Computed values

We ran HSE06 on Zn2B2O5 in P-1 and found that its calculated electronic band gap is 5.76 eV.

We ran r2SCAN on Rh9Cr2W in R3m and found that its calculated electronic band gap is 0.00 eV.

When RbInICl in R3m is calculated with HSE06, the calculated electronic band gap is 3.37 eV.

We ran r2SCAN on Ta2V3Mn in P63/mmc and found that its calculated electronic band gap is 0.00 eV.

We ran r2SCAN on Zn4Ag in Immm and found that its calculated electronic band gap is 0.00 eV.

We ran HSE06 on ordered BaSr1.5Ca0.5MgSi2O8 in P3m1 and found that its calculated electronic band gap is 6.64 eV.

We ran HSE06 on C12H12ClNO2S3 in P-1 and found that its calculated electronic band gap is 2.48 eV.

We ran r2SCAN on In3Ba2Ge2 in C2/m and found that its calculated electronic band gap is 0.00 eV.

When Hg2Ag2KF7 in Imm2 is calculated with HSE06, the calculated electronic band gap is 2.13 eV.

When PuH2CP2O6 in C2/m is calculated with r2SCAN, the calculated electronic band gap is 1.46 eV.

When MgIn2F8 in C2/m is calculated with HSE06, the calculated electronic band gap is 6.42 eV.

When YAg2LiBr6 in R-3 is calculated with HSE06, the calculated electronic band gap is 4.23 eV.